Simulation summary

alpha-alumina (R-3c, no. 167), Ni interstitial (Ni_{i}), zero net charge / GGA-PBEsol / d(Ni–Al) for the 2nd closest Al atom: 2.22 Å / radial Ni–Al force constant kr (2nd closest neighbouring Al atom): 7.0 eV/Å² / distance between Ni and its 3rd closest O neighbor: 2.23 Å / Ni–O stretching force constant for the 3rd nearest O atom: 2.2 eV/Å² / 4th shortest Ni–O interatomic distance: 2.24 Å / Ni–O stretching force constant for the 4th nearest O atom: 2.0 eV/Å²